Simulation summary

Formula & Case & Theory & Remark & Result \\
\hline
a-SiO$_{2}$ surface at a coverage of 4.1 Si-CH$_{3}$ nm⁻² & etch step (*O)2Si(CH3)2 + HF(g) + H2O(g) → (*O)2SiF(CH3) + CH4(g) + H2O(g) (HF replacing CH3, with H2O as the proton's relay), Si center, neighbors before reaction O (1.64 Å), O (1.65 Å), C (1.84 Å) and C (1.85 Å), scission of the 1.85 Å bond, 1.45 nm² cell & transition-state theory on HSE06-D3(BJ)//r²SCAN+rVV10 & r2SCAN+rVV10 missed its lab check on barriers; may include the release of crowding strain; one patch of a glass that a learned potential made; one site of one small amorphous model & log10 k (k in s⁻¹, reaction from the adsorbed state, 25 °C) -27.4; log10 k (k in s⁻¹, reaction from the adsorbed state, 250 °C) -11.3; log10 k (k in s⁻¹, reaction from the adsorbed state, 600 °C) -2.7 \\
otherwise H-terminated Ge(001)-(2×1) & reaction C3H7* → H* + C3H6(g) (β-hydride elimination; the group's β H atom goes to the Ge atom that bore the alkyl) at the two atoms of one dimer (Ge-C3H7 and Ge-H), surface supercell of 2.56 nm² & transition-state theory on rev-vdW-DF2//r²SCAN+rVV10 & not checked against measurements & log10 of k in 1/s for the activated step at a temperature of 300 °C -10.6; log10 of k in 1/s for the activated step at a temperature of 400 °C -7.0; log10 of k in 1/s for the activated step at a temperature of 500 °C -4.3 \\